Task: estimate the r2SCAN meta-GGA result for neutral interstitial oxygen (O_i) in tetragonal La14InAl [P4/mmm] (relative to the pure elements, supercell of 32 atoms).
Answer: ΔE_f -5.8 eV

Q: What does r2SCAN meta-GGA give for a neutral In-on-Se antisite (site 2 of 3) in a sheet of In8Te2Se3S3 (32-atom cell, from the pure elements)?
A: The ΔE_f is 2.8 eV.

Task: estimate the r2SCAN meta-GGA result for a neutral Nb vacancy in Nb2PtSi2 [P4/mbm] (30-atom cell, from the pure elements).
Answer: ΔE_f 1.4 eV

Q: What does PET-OMat-S (machine-learned potential) give for the neutral rubidium vacancy (V_Rb) (8-fold site) in rhombohedral Rb4MnBr6 [R-3c] (relative to the pure elements, supercell of 44 atoms)?
A: The ΔE_f is 3.0 eV.

Q: What does DFT (PBEsol) give for neutral interstitial nitrogen (N_i) in monoclinic Cu4Te2S [P2_1/m] (relative to the pure elements, supercell of 28 atoms)?
A: The ΔE_f is 1.9 eV.

Q: What does PET-OMat-S (machine-learned potential) give for a neutral antimony antisite on the indium site (Sb_In) (site 4 of 4) in monoclinic In2AlAsSb2 [Pm] (relative to the pure elements, supercell of 24 atoms)?
A: The ΔE_f is 1.1 eV.

Task: estimate the AM05 result for the neutral arsenic self-interstitial (As_i) in rhombohedral Al7As6Sb [R3m] (relative to the pure elements, supercell of 42 atoms) (remark: doubtful: it includes the strain energy of another functional's geometry).
Answer: ΔE_f 2.9 eV

Q: What does DFT (PBEsol) give for the neutral oxygen vacancy (V_O) (next to 3 Fe and 1 Mn) in cubic MnZnFe4O8 [F-43m] (relative to the pure elements, supercell of 28 atoms)?
A: The ΔE_f is 3.5 eV.

Q: What does r2SCAN meta-GGA give for the neutral zinc vacancy (V_Zn) in orthorhombic AuCu5Zn2 [Pbam] (relative to the pure elements, supercell of 32 atoms)?
A: The ΔE_f is 1.2 eV.